* C3H6N8 (P-1, no. 2), (001)-plane biaxial strain: +2%, cell clamped out of plane: HSE06+BSE binding energy of the lowest direct exciton 1.234 eV, energy of the lowest bright exciton 4.154 eV, refractive index at 589 nm with excitons 1.895
* XeF4 (I4/m, no. 87), under +3% shear between [001] and [110]: HSE06+BSE binding energy of the lowest direct exciton 3.500 eV, energy of the lowest bright exciton 3.576 eV
* C2H12B2N2 (P21/c): G0W0+BSE binding energy of the lowest direct exciton 1.331 eV, energy of the lowest bright exciton 8.102 eV, refractive index at 589 nm with excitons 1.641
* delafossite CuAlO2 (R-3m), +2% uniaxial strain along [0001]: HSE06+BSE (remark: doubtful: the reference from which the result counts may be unsound) binding energy of the lowest direct exciton 0.728 eV